{"formula": "orthorhombic Sr₂Ba₃CaN₂Sb₂", "sg": "Fmmm", "xc": "LDA", "alloy formation enthalpy from the P4/mmm parent compounds SrCa₂NSb and SrBa₂NSb [meV atom⁻¹]": 17.15}